Calculated properties

compound	space group	case	theory	remark	D(E) averaged from about 0.2 eV below to about 0.2 eV above EF [states/eV per atom]
MgZrRh	P4/nmm	(100) surface plane, d_slab = 6.5 Å	LDA	-	0.676
TaNbWRu	F-43m	(110) surface plane, d_slab = 9.0 Å	PBEsol	-	0.744
Ti2NbRu3	-	(110) film, about 9 Å thick ({110} on the underlying cubic axes)	vdW-DF3-opt1	-	0.708
Au3Sn2Bi	P21/m	(100) surface plane, d_slab = 14.4 Å	r2SCAN	doubtful	0.416